formula & space group & method & magnetic moment [μB per atom] \\
\hline
PtC$_{2}$O$_{2}$I$_{2}$ & Cmce, orthorhombic & r2SCAN+D4 & 0.00 \\